DFT results

When *HCHO → *CH2 + *O on CO*-precovered Mo(110), 12.5 CO* nm⁻² (periodic surface cell of 1.12 square nanometres) is calculated with optB88-vdW//rev-vdW-DF2 (remark: the same calculation in rev-vdW-DF2 missed its lab check on clean surfaces' barriers; any barrier to entering the layer is left out), the ETS relative to the gas-phase reactant is 0.15 eV.

When the reaction RuCp2* → Ru(Cp)* + (Cp)* on Ru(0001) is calculated with rev-vdW-DF2 (remark: this method missed its lab check; the saddle is mainly another motion than the bond's breaking), the ETS relative to the gas-phase reactant is 0.08 eV.